{"formula": "ZnAl2SnAs4", "sg": "I-4", "xc": "HSE06+D3", "mean atomic volume [Å^3/atom]": 23.2}
{"formula": "AlTe", "sg": "R3m", "case": "carriers: electrons", "xc": "PBEsol, with HSE06's band energies", "best-axis electron mobility from a full-matrix-element calculation [cm² V⁻¹ s⁻¹]": 180, "μ_e ⊥ c (tetragonal, trigonal or hexagonal) [cm² V⁻¹ s⁻¹]": 180, "electron mobility weighted by the density-of-states effective mass to the power 3/2 [cm² V⁻¹ s⁻¹]": 210, "electron transport relaxation time τ_e [fs]": 38, "magnitude of the Seebeck coefficient at an electron concentration of 10¹⁸ cm⁻³ in that model [μV/K]": 460, "m*_DOS (electrons, HSE06 bands) [m_0]": 1.14}
{"formula": "LiBe11NbO13", "sg": "P3m1", "xc": "r2SCAN", "computed direct band gap [eV]": 2.83}
{"formula": "rock salt AgCl", "sg": "Fm-3m", "xc": "r2SCAN+rVV10", "net magnetic moment μ [μB per atom]": 0.00}
{"formula": "MgCo6Ge2Si4", "sg": "P6/mmm", "xc": "PBEsol", "G [GPa]": 119, "Young's modulus (Y) [GPa]": 297}
{"formula": "Ti2Nb3W5Si8N22", "sg": "P3m1", "xc": "r2SCAN", "ρ_calc [g/cm^3]": 7.28, "E_hull (compound itself excluded from the hull) [meV atom⁻¹]": 44, "cohesion energy [eV atom⁻¹]": 6.43, "density of states at the Fermi energy [per eV per atom]": 0.12}
{"formula": "Nb3Ge2", "sg": "P4/mbm", "xc": "r2SCAN", "G [GPa]": 96, "Young's modulus (Y) [GPa]": 245}
{"formula": "GeSb2O5", "sg": "Cmc2_1", "xc": "r2SCANh", "heat of formation [eV atom⁻¹]": -1.50}